{"formula": "single Pd-for-Si substitution 0.6 Å under the mixed Co–Si termination of CoSi(100)", "xc": "RPBE on rescaled rev-vdW-DF2 geometries", "remark": "the same calculation in rev-vdW-DF2 missed its lab check on pure metals", "segregation energy (from the like site 4.4 Å deep, negative if this site is favored) [eV]": -0.57}